PtCu3 (Pm-3m): calculated and measured properties

### Resistivity at 300 K
| source | value | notes |
|---|---|---|
| experiment | 2.7 μΩ cm | 298 K, ordered, phonon part only |
| PBEsol + spin-orbit coupling | 4.3 μΩ cm | calculated |
| r2SCAN | 3.173 μΩ cm | calculated |
| PBEsol | 3.368 μΩ cm | calculated |